Calculated properties

## Co3Cu in R-3m, (11-20) surface, 3.7 Å film
DFT (PBEsol) results
DOS within ~0.2 eV of E_F: 1.167 states/eV per atom
max. atomic spin moment m_s: 1.887 μ_B